rev-vdW-DF2 gives the MoBr2 adsorbate on Mo(111) a shortest bond from adsorbate Mo to surface Mo of 2.50 angstrom, a d_min(Br–Mo), adsorbate Br to surface Mo of 2.59 angstrom and an adsorbate Mo–Br bond length of 2.65 angstrom.
rev-vdW-DF2 predicts that Mo((CH3)3CN)2(N(CH3)2)2(NH3) adsorbed on Mo/N-terminated β-Mo2N(001) (remark: the program warned about an electronic state) has a shortest bond from adsorbate Mo to surface Mo of 2.79 angstrom, a d_min(N–Mo), adsorbate N to surface Mo of 2.05 angstrom, a d_min(H–Mo), adsorbate H to surface Mo of 2.14 angstrom, a longest C–C bond in the adsorbed species of 1.55 angstrom, a longest molybdenum-nitrogen bond length in the adsorbate of 2.27 angstrom and a longest carbon-nitrogen bond length in the adsorbate of 1.49 angstrom.